[hybrid DFT (HSE06)] Cu2Hf2GeSiAs2 (P-4m2, tetragonal): volume = 16.2 Å³ per atom
[DFT (PBEsol)] Pd7Cd (Fm-3m): volume = 15.0 Å³ per atom